Computed values

compound	space group	theory	electron band mass [m0]
CdF6MgRb2	Fm-3m, cubic	r2SCAN+D3(BJ)-ATM	0.54